Simulation summary

Compound; Space group; Case; Functional; Remark; Result
VTaC₂; P4mm; -; r²SCAN; -; density of states N(E) averaged over approximately EF ± 0.4 eV 0.447 states/eV per atom
TaNb₃O₈; Immm; -; r²SCAN; -; density of states N(E) averaged over approximately EF ± 0.4 eV 0.294 states/eV per atom
Sc₃InO; R3̄m; sulfur substitutional on oxygen (S_O), 1 in 7; HISS; -; density of states N(E) averaged over approximately EF ± 0.4 eV 0.602 states/eV per atom
YRhPt; Imma; neutral rhodium vacancy (V_Rh), 36-atom cell; PBEsol; doubtful: it relaxed to a cell whose proportions differ from the given one's by over 8%; density of states N(E) averaged over approximately EF ± 0.4 eV 0.739 states/eV per atom
W₂MnB₂; P4/mbm; neutral oxygen interstitial (Oᵢ), 30-atom cell; HSE06; not the ground state; "density of states N(E) averaged over approximately EF ± 0.4 eV 0.268 states/eV per atom; spin polarisation near the Fermi level 15.00 %; net magnetic moment of the simulation cell (spin only) 17.59 Bohr magnetons"
FeCo₄Ga₃; P4/mmm; osmium substitutional on iron (Os_Fe), 1 in 4; MS-B86bl; -; "density of states N(E) averaged over approximately EF ± 0.4 eV 0.449 states/eV per atom; spin polarisation near the Fermi level 15.54 %; maximum local spin moment 2.997 Bohr magnetons"
Ti₃Se₄; P6₃/m; nitrogen substitutional on selenium (N_Se) (6-fold site), 6.25% N; LDA; -; density of states N(E) averaged over approximately EF ± 0.4 eV 0.545 states/eV per atom
LaRh2Si2N; I4/mmm; -; HSE12; -; density of states N(E) averaged over approximately EF ± 0.4 eV 0.239 states/eV per atom
Pt₃SSe₂Te₃; Cm; neutral selenium-on-tellurium antisite (Se_Te) (site 1 of 3), 27-atom cell; optB86b-vdW; -; density of states N(E) averaged over approximately EF ± 0.4 eV 0.317 states/eV per atom
BaMg₂Ag₄Zn; R3̄m; gold substitutional on silver (Au_Ag) (13-fold site), 1 in 16; HSE06; -; density of states N(E) averaged over approximately EF ± 0.4 eV 0.366 states/eV per atom
Hf₂Mo₂C₃; P1̄; neutral carbon vacancy (V_C) (next to 4 Hf and 2 Mo), 35-atom cell; PBEsol; -; density of states N(E) averaged over approximately EF ± 0.4 eV 0.406 states/eV per atom
Ti₂NbSn; Fm3̄m; aluminum substitutional on tin (Al_Sn), 1 in 8; r2SCAN+D3(BJ); -; density of states N(E) averaged over approximately EF ± 0.4 eV 0.735 states/eV per atom
K₂AgVCl₆; P3̄m1; neutral potassium vacancy (Vac_K), 30-atom cell; r²SCAN; -; "density of states N(E) averaged over approximately EF ± 0.4 eV 0.346 states/eV per atom; spin polarisation near the Fermi level 67.86 %; net magnetic moment of the simulation cell (spin only) 5 Bohr magnetons; maximum local spin moment 1.623 Bohr magnetons"
Ra₂ScPtO₆; Fm3̄m; neutral platinum vacancy (V_Pt), 40-atom cell; MGGAC; -; density of states N(E) averaged over approximately EF ± 0.4 eV 0.719 states/eV per atom
TiNbPd₁₄; Cmmm; -; r2SCAN+SOC; doubtful; density of states N(E) averaged over approximately EF ± 0.4 eV 0.685 states/eV per atom
Ti₃Ni₂Si₄; C2/m; iron substitutional on nickel (Fe_Ni), 1 in 8; optPBE-vdW; -; density of states N(E) averaged over approximately EF ± 0.4 eV 0.586 states/eV per atom